First-principles data

Formula  Space group  System  Functional  Remark  Result
gas-phase reaction Ir(Me-amd)(cod) → Ir(cod) + Me-amd  -  Me-amd: N,N'-dimethylacetamidinato, cod: 1,5-cyclooctadiene  PBE0-D3(BJ)  -  shortest Ir-N bond to the ligand that leaves, measured in the reactant before dissociation 2.069 Å; longest Ir–N distance to the leaving group in the reactant 2.073 Å; total Wiberg-Mayer bond order to the dissociating ligand 0.87; net charge on the dissociating ligand in the undissociated reactant from Bader analysis -0.44 e; electronic bond dissociation energy without fragment relaxation 517 kJ/mol
B at the Σ3 (112)[1-10] symmetric tilt grain boundary (coherent twin) in bcc Mo  -  interstitial, 8.22 solute atoms per nm²  r2SCAN + Landauer transport  this method missed its lab check on pure metals' clean boundaries; may not be converged  solute-induced increase in specific grain boundary resistance 0.305 fΩ m²; area-normalized resistance 0.966 fΩ m²; electron reflection coefficient R (mean) 53.7 %; Landauer–Büttiker conductance per unit area 0.5558 ×10¹⁵ S/m²
wurtzite CdS  P6_3mc  interstitial Si atom (Si_{i})  DD-RSH-CAM  -  d_min(Si–S), q = +2 2.35 Å; d_min(Si–S), q = 0 2.23 Å
cleavage of hydrogen from surface-bound CH2CHCHC, with CHCHCHC and H both staying adsorbed, on θ-CuAl2(001) terminated by aluminum  -  -  harmonic transition-state theory on optB88-vdW//rev-vdW-DF2  the same calculation in rev-vdW-DF2 missed its lab check on barriers  log10 of the forward rate constant in s⁻¹ at 200 °C 0.7; log10 of the forward rate constant in s⁻¹ at 300 °C 2.9; log10 of the forward rate constant in s⁻¹ at 400 °C 4.4; log10 k_b (s⁻¹ per site, unit coverages) at 300 °C 7.6
Br2 + GaCl2(PH2)(H2O) → PH2Br + GaBrCl2(H2O) (in water)  -  undissociated molecules at 1 mol/L in pure water, no explicit solvent  PBE0-D3(BJ)/SMD//B3LYP-D4  checked against only a few measurements  Δ_rG(25 °C) -184.3 kJ/mol
N-for-O substitution in amorphous In-Ga oxide with 1 In to every 5 Ga  -  at an O site originally bonded to Ga at 1.89 Å, Ga at 1.93 Å, Ga at 2.06 Å, Ga at 2.28 Å  HSE06  a learned potential made the glass; not checked against measurements, and a related check on crystals missed; one site in one model; includes a lasting rearrangement of the glass  (+1/−1) transition level above the valence band 1.70 eV
2H-MoSe2  P63/mmc  As on Se's site, with the pure elements as reservoirs  rev-vdW-DF2 with HSE06 band edges  not checked against measurements  formation energy with the Fermi level at midgap 1.01 eV; stable charge state q at midgap E_F -1 e
wurtzite AlN alloyed with Ca and Ti at 12.5% and 12.5% of the cation sites, respectively  -  stress-free, one quasi-random Al36Ca6Ti6N48 cell  r2SCAN+rVV10  -  average volume per cation 22.67 Å3; lattice constant ratio (c/a) 1.568; ⟨u⟩ 0.3874
zinc-blende GeSi  F-43m  Re on Si's site, ordered model, charge -1  PBEsol (partly with r2SCAN force constants) + T-matrix  not checked against measurements; the real, disordered material conducts heat much less well  phonon frequency at the scattering resonance 1.8 THz
aqueous-phase [Sn(NH3)5]2+  -  roughly square pyramidal, singlet  B3LYP-D4/C-PCM with no outer waters  -  shortest bond length from Sn to ammonia 2.339 Å; longest bond length from Sn to ammonia 2.589 Å
first transition state in the aqueous cleavage of the Al-N bond of Al(OH)2(H2O)-NHAl(OH)2(H2O) (a cluster model of AlN) by two HF  -  3 further explicit waters, etchant at 1 mol/L, its parts already together, a path on which the metal first binds the new group; at this point: Al-F forms and H transfer  B3LYP-D4/C-PCM  -  distance between the central Al and the leaving N 1.915 Å; imaginary frequency magnitude 109 cm^-1; r(Al–F, forming) 2.557 Å; bond angle between the attacking and departing groups 77 deg
a-InGaZnO4 (cooling rate 3 K/ps)  -  O atom (bonded to 1 In, 1 Ga and 1 Zn; 3.16 Å from the defect) at an O vacancy (charge 0; the missing O was bonded to 3 In and 1 Zn; nearest metals In at 1.4 Å, In at 2.0 Å, In at 2.7 Å, Zn at 2.7 Å and Ga at 3.1 Å)  HSE06 on r2SCAN geometries  such values missed their lab check; a learned potential made the glass; it may ionize in a larger cell  ¹⁷O C_Q 4.73 MHz
amorphous mixed oxide of indium, gallium and zinc in the atomic proportions 3:1:1  -  Ga atom (bonded to 5 O at 1.82 to 2.12 Å), defect-free, quenched sample 1  LAK on r2SCAN geometries  such values missed their lab check; a learned potential made the glass  quadrupole interaction constant C_Q of the ⁷¹Ga nucleus 21.9 MHz
wurtzite GaN with Sc on 33.3% of the cation sites  -  (0001) film at +1% biaxial strain, one quasi-random Ga32Sc16N48 cell  r2SCAN+rVV10  -  average effective coordination number of Ga 4.0; mean bond length at Ga sites 1.967 Å; average effective coordination number of Sc 4.0; mean bond length at Sc sites 2.085 Å; average effective coordination number of N 3.9; mean bond length at N sites 1.998 Å
bare Ru(0001) slab  -  reaction Ru(tmm)(CO)3 → Ru(tmm)(CO)2* + CO* (Ru(tmm)(CO)3 = tricarbonyl(trimethylenemethane)ruthenium) at a full inhibitor layer of hexanethiol (bound by HexSH → C6H13S* + ½ H2; 5.7 per nm²), 1.57 nm² cell  r2SCAN+rVV10  not checked against measurements; a spectator ligand has slipped on or left its metal; the inhibitors move aside, over an unknown barrier  E(adsorbed products) − E(separated reactants) 1.01 eV
pair of neutral H and Bi atoms in vacuum  -  lowest electronic state found, head-on collision, by centre-of-mass energy  scalar-relativistic ωB97M-V  not checked against measurements  minimum internuclear distance at a collision energy of 300 eV 0.3903 Å; minimum internuclear distance at a collision energy of 1000 eV 0.2321 Å; minimum internuclear distance at a collision energy of 3000 eV 0.1349 Å
LaIn3  Pm-3m  r2SCAN structure  r2SCAN + Boltzmann transport with a constant mean free path  this method missed its lab check; the mean Hall coefficient's sign depends on the scattering that is assumed; the bands' parts of the mean Hall coefficient nearly cancel, so unequal scattering could change even its sign  ordinary Hall coefficient R_0 in the weak-field limit at 295 K (negative for electron-like carriers) 0.314 ×10⁻¹⁰ m³/C
amorphous mixed oxide of indium, gallium and zinc in the atomic proportions 2:1:1  -  Ga atom (bonded to 4 O; 3.69 Å from the defect) at interstitial H (charge -1; as H on metal; nearest metals Ga at 1.7 Å, Ga at 1.7 Å, Ga at 2.8 Å, Ga at 3.1 Å and Zn at 3.3 Å)  LAK on r2SCAN geometries  such values missed their lab check; a learned potential made the glass; usually not the lowest form at this charge  quadrupole interaction constant C_Q of the ⁷¹Ga nucleus -16.9 MHz
the gas-phase dissociation Mo(allyl)(CO) → Mo(CO) + allyl  -  -  r2SCAN-D4//ωB97X-D3(BJ)  not checked against measurements; a ground state's spin is unsure  dissociation energy at 0 K 2.79 eV
Si(100)-(2×1):H with one H per dimer atom  -  reaction Si-H* + HfCp(OMe)3 → Si-OMe* + HfH(C5H5)(OMe)2 (HfCp(OMe)3 = (cyclopentadienyl)trimethoxohafnium), 1.18 nm² cell, gas at 10 Pa  transition-state theory on HSE06-D3(BJ)//r2SCAN+rVV10  r2SCAN+rVV10 missed its lab check on sticking probabilities; the saddle covers only part of the step  log10 of the net turnover frequency in s⁻¹ at 150 °C, neglecting competing reactions -5.1; log10 of the net turnover frequency in s⁻¹ at 250 °C, neglecting competing reactions -4.9; log10 of the net turnover frequency in s⁻¹ at 350 °C, neglecting competing reactions -4.8; log10 of the net turnover frequency in s⁻¹ at 450 °C, neglecting competing reactions -4.6
monoclinic ZrO2  -  vacancy–C defect pair (v_{O}–C_{O}), charge +1, spin 1/2, on the O site with 4 Zr at a mean 2.21 Å and the O site with 3 Zr at a mean 2.09 Å, about C1 symmetry, nucleus: O with 3 Zr at 2.06 to 2.14 Å, 4.44 Å from the atom with the most spin  r2SCAN on HSE06 geometries  this charge is never the stable one  ¹⁷O nuclear quadrupole coupling e²Qq/h -0.85 MHz; Voronoi atomic spin population ρ 0.018 electrons
pristine RuAl(110)  -  surface Al atom (bonded to 6 Ru and 2 Al, and to F of the adsorbate; 0.2 Å above the adsorbate-free surface's top heavy atom; one of 2 alike) beside intact adsorbed SiF4, coverage 1.00 per nm²  PBEsol ΔSCF on r2SCAN+rVV10 geometries  its lab check passed, but had no case like this; partly dissociated, with a bond stretched by over 18%; at best metastable, as a reacted form is lower  XPS chemical shift of Al 2p3/2 from the substrate component 0.73 eV
F-for-O substitution in amorphous In-Zn oxide with 2 In to every 1 Zn  -  at an O site originally bonded to In at 2.05 Å, In at 2.11 Å, In at 2.13 Å  DD-PBE0  a learned potential made the glass; not checked against measurements; one site in one model  V_O filling energy per ½F2 (charge 0 vacant, +1 occupied, ε_F at the CBM, negative if energy is released) -4.12 eV; V_O filling energy per ½F2 (charge +2 vacant, +1 occupied, ε_F at the CBM, negative if energy is released) -4.36 eV
Hf/Ni(111) (single adatom)  -  -  RPBE  the same calculation in r2SCAN+rVV10 missed its lab check on barriers  ΔE_hop, easy direction 0.105 eV
the gas-phase reaction [Sc(nPr)3]2 → 2 Sc(nPr)3  -  -  PBE0-D3(BJ)  not checked against measurements  enthalpy change of dissociation at 298 K 188.7 kJ/mol; entropy of reaction, ΔS_rxn (T = 298 K, P = 1 bar) 162 J/(mol K)
the aqueous equilibrium [Hg(OH)(H2O)2]⁺ ⇌ [Hg(OH)2(H2O)] + H⁺  -  -  ωB97M-V/SMD//B3LYP-D4 with no outer waters and a literature proton hydration energy  this method missed its lab check; the method's mean absolute error on like measurements is 4.1 log units  acid dissociation constant (pKa) at 25 °C -2.4; standard reaction free energy ΔG° at 25 °C -13.8 kJ/mol
pair of neutral Ge and Lu atoms in vacuum  -  lowest electronic state found  scalar-relativistic r2SCAN  -  highest occupied orbital eigenvalue ε_H at 0.35 Å -5.97 eV; highest occupied orbital eigenvalue ε_H at 0.4 Å -5.73 eV; highest occupied orbital eigenvalue ε_H at 0.45 Å -6.05 eV; highest occupied orbital eigenvalue ε_H at 0.5 Å -5.25 eV; highest occupied orbital eigenvalue ε_H at 0.6 Å -4.20 eV; highest occupied orbital eigenvalue ε_H at 0.7 Å -4.12 eV
an isolated pair of neutral Ne and Rb atoms  -  lowest electronic state found, relative to the separate atoms  scalar-relativistic ωB97M-V  not checked against measurements  V(r = 1.1 Å) 46.57 eV; V(r = 1.2 Å) 32.93 eV; V(r = 1.3 Å) 23.46 eV; V(r = 1.4 Å) 16.63 eV; V(r = 1.5 Å) 11.66 eV; V(r = 1.6 Å) 8.092 eV
the gas-phase dissociative electron attachment e⁻ + NHBr → NH + Br⁻  -  -  r2SCAN-D4//ωB97X-D3(BJ)  not checked against measurements  thermochemical threshold E_th(0 K) -1.03 eV
uncovered (111) face of CoSi2 with a terminal silicon–cobalt–silicon trilayer  -  Si atom (bonded to O and 3 C) of intact adsorbed SiMe3(OH), coverage 0.91 per nm²  r2SCAN ΔSCF on r2SCAN+rVV10 geometries  not checked against measurements  initial-state part of the Si 2p3/2 shift (relative to Si bonded to O and 3 C in gaseous SiMe3(OH), after adding the adsorbate-free surface's work function) 2.23 eV
a free-standing (100) film of 6 cation layers cut from polar orthorhombic (Pca21) Hf0.5Zr0.5O2  -  polar axis c, Hf and Zr in alternate planes, with 1 × (O replaced by 2 Cl) on each face per 26 Å² cell  r2SCAN+rVV10  not checked against measurements  mean bond length of Cl bound to 1 cation (at the polarization's negative face) 2.38 Å; mean Bader charge of Cl bound to 1 cation (at the polarization's negative face) -0.61 e; average metal–chlorine bond distance for Cl bonded to 2 cations at the negatively poled surface 2.56 Å; mean Bader charge on Cl atoms coordinated to 2 cations on the negatively poled surface -0.64 e; average metal–oxygen bond distance for O bonded to 2 cations at the negatively poled surface 1.92 Å; mean Bader charge on O atoms coordinated to 2 cations on the negatively poled surface -1.18 e
amorphous Si3N4 with surface densities of 4.3 NH2 and 4.3 NH per nm²  -  (ethylcyclopentadienyl)(pyrrolyl)ruthenium adsorbed on a full inhibitor layer of acetic acid (bound by AcOH + NH2* → C2H3O2* + NH3; 4.3 per nm²), 1.16 nm² cell  transition-state theory on optB88-vdW//r2SCAN+rVV10  not checked against measurements; one patch of a glass that a learned potential made; the slab has a lower form; with estimated vibrations  activation energy for molecular desorption from the Arrhenius equation at 250 °C 0.94 eV; log10 k_des (k_des in s⁻¹) for desorption of the intact molecule at 150 °C 6.8; log10 k_des (k_des in s⁻¹) for desorption of the intact molecule at 250 °C 8.9; log10 k_des (k_des in s⁻¹) for desorption of the intact molecule at 350 °C 10.4